First-principles data

r2SCAN+rVV10 gives Ca3Pt (space group No. 63) an average partial charge on calcium by Bader partitioning of 1.02 e and an average partial charge on platinum by Bader partitioning of -3.05 e.
HSE06 predicts that CuMn2S4 (space group No. 227) has a calculated electronic band gap of 0.00 eV.